Simulation summary

EAM (force field) run on Fe2Pd3Pt2Ni [Pmm2] finished: bulk modulus = 190 GPa
DFT-r2SCAN run on PuGa₃ intermetallic [No. 221] (remark: doubtful: the cells may be in different spin or electronic states, so their differences needn't come from the stated change) finished: density of states within about 0.4 eV of the Fermi level = 1.046 states/eV per atom, largest spin moment on one atom = 5.077 μB